Calculated properties

zinc-blende CSi, Cu<sub>i</sub>, best-case growth conditions for incorporation, μ_Cu = 0 eV with the elemental standard state as zero by r²SCAN with HSE06 band edges (remark: a lower state may be missing; not checked against measurements) → formation energy at the VBM for charge state +1 3.12 eV, defect formation energy E^f for a mid-gap Fermi level 4.23 eV
ferroelectric LiTaO3 [R3c], F on O's site, in the growth that favours it most, with chemical potentials relative to the elements of -4.59 eV for F and -4.2 eV for O by r²SCAN with HSE06 band edges (remark: not checked against measurements) → formation energy at the VBM for charge state +1 -3.82 eV, defect formation energy E^f for a mid-gap Fermi level -1.10 eV
CuAu-ordered AlAs<sub>2</sub>Ga [No. 115], Pb<sub>Al</sub>, ordered alloy, under the most favorable growth conditions for the defect, Δμ_Pb = -0.18 eV and Δμ_Al = -1.24 eV relative to the elemental phases by r²SCAN with HSE06 band edges (remark: not checked against measurements) → formation energy at the VBM for charge state +1 0.03 eV, formation energy at the VBM for charge state 0 1.42 eV, formation energy at the VBM for charge state -1 3.22 eV, defect formation energy E^f for a mid-gap Fermi level 0.95 eV
inverse spinel O<sub>4</sub>SnZn<sub>2</sub> [No. 91], Sb<sub>Sn</sub>, at the chemical-potential limit giving the lowest formation energy, Δμ(Sb) = -0.35 eV, Δμ(Sn) = -1.36 eV (elemental references) by r²SCAN with HSE06 band edges + a hydrogenic model with r²SCAN's band mass (remark: not checked against measurements) → formation energy at the VBM for charge state 0 0.47 eV